{"compound": "the gas-phase dissociation SbCl2(OtBu) → SbCl2 + OtBu", "method": "PBE0-D3(BJ)//ωB97X-D3(BJ)", "remark": "not checked against measurements", "bond dissociation energy (BDE) at 0 K [eV]": 2.97}
{"compound": "gas-phase dissociation InCpMe2 → InCpMe + CH3", "method": "CCSD(T)//ωB97X-D3(BJ)", "remark": "not checked against measurements", "bond dissociation energy (BDE) at 0 K [eV]": 2.50}
{"compound": "the gas-phase dissociation GaMe2(iBu) → GaMe2 + iBu", "method": "CCSD(T)//ωB97X-D3(BJ)", "remark": "not checked against measurements", "bond dissociation energy (BDE) at 0 K [eV]": 3.18}
{"compound": "gas-phase fragmentation SiF3(hmds) → SiF3 + hmds", "system": "hmds: bis(trimethylsilyl)amido", "method": "r²SCAN-D4//ωB97X-D3(BJ)", "remark": "not checked against measurements", "bond dissociation energy (BDE) at 0 K [eV]": 5.03}
{"compound": "gas-phase dissociation Y(NMe2)2(OH) → Y(NMe2)2 + OH", "method": "ωB97M-V//ωB97X-D3(BJ)", "remark": "not checked against measurements", "bond dissociation energy (BDE) at 0 K [eV]": 5.44}
{"compound": "gas-phase dissociation P(SMe)3 → P(SMe)2 + SMe", "method": "r²SCAN-D4//ωB97X-D3(BJ)", "remark": "not checked against measurements", "bond dissociation energy (BDE) at 0 K [eV]": 2.46}
{"compound": "the gas-phase dissociation ZrH(iPr)3 → Zr(iPr)3 + H", "method": "PBE0-D3(BJ)//ωB97X-D3(BJ)", "remark": "not checked against measurements", "bond dissociation energy (BDE) at 0 K [eV]": 3.13}
{"compound": "LaCl2 + NiPr2 dissociation channel of the isolated LaCl2(NiPr2) molecule", "method": "PBE0-D3(BJ)//ωB97X-D3(BJ)", "remark": "not checked against measurements", "bond dissociation energy (BDE) at 0 K [eV]": 3.66}
{"compound": "the gas-phase dissociation VCl3(OtBu) → VCl2(OtBu) + Cl", "method": "B2GP-PLYP-D3(BJ)//ωB97X-D3(BJ)", "remark": "not checked against measurements", "bond dissociation energy (BDE) at 0 K [eV]": 3.39}
{"compound": "gas-phase dissociation InMe2(iPr-amd) → InMe2 + iPr-amd", "system": "iPr-amd: N,N'-diisopropylacetamidinato", "method": "r²SCAN-D4//ωB97X-D3(BJ)", "remark": "not checked against measurements", "bond dissociation energy (BDE) at 0 K [eV]": 3.51}
{"compound": "gas-phase dissociation MnCp(CO)(PH3) → MnCp(PH3) + CO", "method": "PBE0-D3(BJ)//ωB97X-D3(BJ)", "remark": "not checked against measurements; a ground state's spin is unsure", "bond dissociation energy (BDE) at 0 K [eV]": 1.25}
{"compound": "gas-phase dissociation Ti(OMe)4(NHMe2) → Ti(OMe)4 + HNMe2", "method": "r²SCAN-D4//ωB97X-D3(BJ)", "remark": "not checked against measurements", "bond dissociation energy (BDE) at 0 K [eV]": 0.60}